Q: What does MACE-MPA-0 (machine-learned potential) give for Ba4BiO6 (space group R-3c) (-1.2% biaxial strain in the (10-10) plane)?
A: The strain energy E_s is 2.250 meV/atom and the average in-plane stress (tensile positive) is -1.550 GPa.

Q: What does GGA-PBEsol give for B11 TiAu (space group P4/nmm) (-2% biaxial strain in the (001) plane) (remark: doubtful)?
A: The strain energy E_s is 7.159 meV/atom.